| compound | case | theory | remark | isotropic part of the C-13 hyperfine tensor on the atom with the most spin, charge state -1 [MHz] |
|---|---|---|---|---|
| Si vacancy (V_Si) near the SiO2/4H-SiC(1-100) interface | 4H-SiC, 1.1 Å in from interface 2, bonding 3 C + 1 O | hybrid DFT (HSE06) | one site in one model; its rebonding leaves an atom further out short of a bond; a broken-symmetry spin state; this method missed its lab check | 92.3 |